DFT results

Compound; Case; Theory; Remark; Core-level Mg 2p3/2 binding energy (from the vacuum level of the adsorbate-free surface, calibrated to one measured line) [eV]
bare MgO(100) surface; "surface Mg atom (bonded to 5 O, and to O of the adsorbate; 0.1 Å above the adsorbate-free surface's top heavy atom; one of 2 alike) beside reacted HCOOH (split into CHO2 (on Mg) and H (on O)), areal coverage of 0.71 per square nanometer"; HSE06 ΔSCF on r²SCAN+rVV10 geometries; "its calibration, in a metal, may not carry over; other products may be lower"; 53.89